{"compound": "trigonal Sm2O2S(01-11) covered by hexagonal AlN(10-10)", "method": "r²SCAN+rVV10", "work of separation [J/m²]": 1.47, "shortest distance across [Å]": 1.73, "interface dipole [eV]": 0.787}
{"compound": "interface of In0.3125Al0.6875As0.4375Sb0.5625 with Al0.625Ga0.375Sb, coherently strained to (110)-oriented InAs", "method": "HSE06+SOC", "electron barrier from the first layer into the second [eV]": 0.253, "hole barrier from the first layer into the second [eV]": -0.306, "calculated first layer's gap [eV]": 1.28, "calculated second layer's gap [eV]": 1.23}